DFT results

Crystal & Symmetry & System & Method & Remark & Result \\
\hline
TaIrTe4 & Pmn21 & r2SCAN structure, axes a < b < c & HSE06 + Boltzmann transport with a constant relaxation time & the same calculation in r2SCAN missed its lab check on Hall coefficients for a constant mean free path; without dispersion, so weakly bound layers or chains may lie too far apart; its Fermi surface is small, so slight doping could change this greatly; this method found a gap on its coarse mesh, which may be false; a component's sign depends on the scattering that is assumed; so anisotropic that a polycrystal's value can lie far from the mean; numerically unsure, as it hardly conducts in one direction & ordinary low-field Hall coefficient RH for B ∥ a at 295 K (negative for electrons) 875 ×10⁻¹⁰ m³/C; ordinary RH (B ∥ b, B → 0, 295 K) 483 ×10⁻¹⁰ m³/C; ordinary weak-field Hall coefficient at 295 K with the field along the c axis (negative for electron-like carriers) 322 ×10⁻¹⁰ m³/C; directionally averaged low-field Hall coefficient R0 at T = 295 K 560 ×10⁻¹⁰ m³/C \\
NiYC₂ & Amm2 & r2SCAN structure, axes a < b < c & r²SCAN + spin-orbit coupling + Boltzmann transport with a constant mean free path & the same calculation in r2SCAN missed its lab check; the lattice has imaginary phonons at 295 K in one or more functionals; a component's sign depends on the scattering that is assumed; so anisotropic that a polycrystal's value can lie far from the mean & ordinary low-field Hall coefficient RH for B ∥ a at 295 K (negative for electrons) 18.1 ×10⁻¹⁰ m³/C; ordinary RH (B ∥ b, B → 0, 295 K) -2.28 ×10⁻¹⁰ m³/C; ordinary weak-field Hall coefficient at 295 K with the field along the c axis (negative for electron-like carriers) -0.988 ×10⁻¹⁰ m³/C; directionally averaged low-field Hall coefficient R0 at T = 295 K 4.95 ×10⁻¹⁰ m³/C \\
H-phase AlTi₂C & - & - & r²SCAN + Boltzmann transport with electron-phonon scattering & this method missed its lab check on Hall coefficients for a constant mean free path; so anisotropic that a polycrystal's value can lie far from the mean & ordinary low-field Hall coefficient RH for B ∥ a at 295 K (negative for electrons) -4.13 ×10⁻¹⁰ m³/C; ordinary weak-field Hall coefficient at 295 K with the field along the c axis (negative for electron-like carriers) 1.68 ×10⁻¹⁰ m³/C; directionally averaged low-field Hall coefficient R0 at T = 295 K -2.20 ×10⁻¹⁰ m³/C; lattice-scattering-limited Hall mobility at 295 K based on averages over directions 20 cm²/(V s) \\
Cu₂Mg & Fd3̄m & r2SCAN structure & r²SCAN + Boltzmann transport with a constant mean free path & this method missed its lab check & ordinary low-field Hall coefficient RH at 295 K (negative for electrons) -1.92 ×10⁻¹⁰ m³/C \\
InCuPt₂ & P4/mmm & r2SCAN structure & r²SCAN + Boltzmann transport with a constant relaxation time & this method missed its lab check on Hall coefficients for a constant mean free path & ordinary low-field Hall coefficient RH for B ∥ a at 295 K (negative for electrons) 2.33 ×10⁻¹⁰ m³/C; ordinary weak-field Hall coefficient at 295 K with the field along the c axis (negative for electron-like carriers) 7.17 ×10⁻¹⁰ m³/C; directionally averaged low-field Hall coefficient R0 at T = 295 K 3.94 ×10⁻¹⁰ m³/C \\
sylvanite AuAgTe₄ & - & r2SCAN structure, axes b < a < c & r²SCAN + Boltzmann transport with a constant relaxation time & this method missed its lab check on Hall coefficients for a constant mean free path; without dispersion, so weakly bound layers or chains may lie too far apart; its Fermi surface is small, so slight doping could change this greatly; it has a gap, or nearly one, in some functional, so may be no metal; so anisotropic that a polycrystal's value can lie far from the mean & directionally averaged low-field Hall coefficient R0 at T = 295 K 59.9 ×10⁻¹⁰ m³/C \\
NiAs-type PbPt & - & r2SCAN structure & PBEsol + Boltzmann transport with a constant relaxation time & the same calculation in r2SCAN missed its lab check on Hall coefficients for a constant mean free path; the mean Hall coefficient's sign depends on the scattering that is assumed & ordinary low-field Hall coefficient RH for B ∥ a at 295 K (negative for electrons) 0.199 ×10⁻¹⁰ m³/C; ordinary weak-field Hall coefficient at 295 K with the field along the c axis (negative for electron-like carriers) 0.020 ×10⁻¹⁰ m³/C; directionally averaged low-field Hall coefficient R0 at T = 295 K 0.139 ×10⁻¹⁰ m³/C \\
Zr₃O & P6₃22 & r2SCAN structure & r²SCAN + Boltzmann transport with a constant relaxation time & this method missed its lab check on Hall coefficients for a constant mean free path; a component's sign depends on the scattering that is assumed; so anisotropic that a polycrystal's value can lie far from the mean & ordinary low-field Hall coefficient RH for B ∥ a at 295 K (negative for electrons) -0.368 ×10⁻¹⁰ m³/C; ordinary weak-field Hall coefficient at 295 K with the field along the c axis (negative for electron-like carriers) 9.81 ×10⁻¹⁰ m³/C; directionally averaged low-field Hall coefficient R0 at T = 295 K 3.02 ×10⁻¹⁰ m³/C \\
CoW₂B₂ & Immm & r2SCAN structure, axes a < b < c & HSE06 + Boltzmann transport with a constant relaxation time & the same calculation in r2SCAN missed its lab check on Hall coefficients for a constant mean free path; the mean Hall coefficient's sign depends on the scattering that is assumed & ordinary low-field Hall coefficient RH for B ∥ a at 295 K (negative for electrons) 0.138 ×10⁻¹⁰ m³/C; ordinary RH (B ∥ b, B → 0, 295 K) -1.63 ×10⁻¹⁰ m³/C; ordinary weak-field Hall coefficient at 295 K with the field along the c axis (negative for electron-like carriers) 1.35 ×10⁻¹⁰ m³/C; directionally averaged low-field Hall coefficient R0 at T = 295 K -0.046 ×10⁻¹⁰ m³/C \\
Lu5Si3 & P63/mcm & r2SCAN structure & PBEsol + Boltzmann transport with a constant relaxation time & the same calculation in r2SCAN missed its lab check on Hall coefficients for a constant mean free path & ordinary low-field Hall coefficient RH for B ∥ a at 295 K (negative for electrons) -17.5 ×10⁻¹⁰ m³/C; ordinary weak-field Hall coefficient at 295 K with the field along the c axis (negative for electron-like carriers) -33.4 ×10⁻¹⁰ m³/C; directionally averaged low-field Hall coefficient R0 at T = 295 K -22.8 ×10⁻¹⁰ m³/C \\
Sc₅Ge₃ & P6₃/mcm & r2SCAN structure & r²SCAN + spin-orbit coupling + Boltzmann transport with a constant relaxation time & the same calculation in r2SCAN missed its lab check on Hall coefficients for a constant mean free path & ordinary low-field Hall coefficient RH for B ∥ a at 295 K (negative for electrons) -5.34 ×10⁻¹⁰ m³/C; ordinary weak-field Hall coefficient at 295 K with the field along the c axis (negative for electron-like carriers) -1.49 ×10⁻¹⁰ m³/C; directionally averaged low-field Hall coefficient R0 at T = 295 K -4.06 ×10⁻¹⁰ m³/C \\
antiperovskite AlLa₃C & - & r2SCAN structure & LAK + Boltzmann transport with a constant mean free path & the same calculation in r2SCAN missed its lab check & ordinary low-field Hall coefficient RH at 295 K (negative for electrons) 4.58 ×10⁻¹⁰ m³/C \\
CuBaAs & P6₃/mmc & r2SCAN structure & r²SCAN + Boltzmann transport with a constant mean free path & this method missed its lab check; without dispersion, so weakly bound layers or chains may lie too far apart; its Fermi surface is small, so slight doping could change this greatly; it has a gap, or nearly one, in some functional, so may be no metal; the mean Hall coefficient's sign depends on the scattering that is assumed; the bands' parts of the mean Hall coefficient nearly cancel, so unequal scattering could change even its sign; so anisotropic that a polycrystal's value can lie far from the mean & ordinary low-field Hall coefficient RH for B ∥ a at 295 K (negative for electrons) -144 ×10⁻¹⁰ m³/C; ordinary weak-field Hall coefficient at 295 K with the field along the c axis (negative for electron-like carriers) 111 ×10⁻¹⁰ m³/C; directionally averaged low-field Hall coefficient R0 at T = 295 K -59.1 ×10⁻¹⁰ m³/C \\
Pt₂MoSi₃ & Pmc2₁ & r2SCAN structure, axes a < c < b & PBEsol + Boltzmann transport with a constant mean free path & the same calculation in r2SCAN missed its lab check; so anisotropic that a polycrystal's value can lie far from the mean & ordinary low-field Hall coefficient RH for B ∥ a at 295 K (negative for electrons) -2.93 ×10⁻¹⁰ m³/C; ordinary RH (B ∥ b, B → 0, 295 K) 1.27 ×10⁻¹⁰ m³/C; ordinary weak-field Hall coefficient at 295 K with the field along the c axis (negative for electron-like carriers) 0.296 ×10⁻¹⁰ m³/C; directionally averaged low-field Hall coefficient R0 at T = 295 K -0.455 ×10⁻¹⁰ m³/C \\
ZrCu4Ag & F-43m & r2SCAN structure & LAK + Boltzmann transport with a constant relaxation time & the same calculation in r2SCAN missed its lab check on Hall coefficients for a constant mean free path; the mean Hall coefficient's sign depends on the scattering that is assumed & ordinary low-field Hall coefficient RH at 295 K (negative for electrons) -0.374 ×10⁻¹⁰ m³/C \\
C11b CuZr₂ & - & - & r²SCAN + Boltzmann transport with electron-phonon scattering & this method missed its lab check on Hall coefficients for a constant mean free path; the lattice has imaginary phonons at 295 K in one or more functionals & ordinary low-field Hall coefficient RH for B ∥ a at 295 K (negative for electrons) 3.50 ×10⁻¹⁰ m³/C; ordinary weak-field Hall coefficient at 295 K with the field along the c axis (negative for electron-like carriers) -0.125 ×10⁻¹⁰ m³/C; directionally averaged low-field Hall coefficient R0 at T = 295 K 2.29 ×10⁻¹⁰ m³/C; lattice-scattering-limited Hall mobility at 295 K based on averages over directions 7.0 cm²/(V s) \\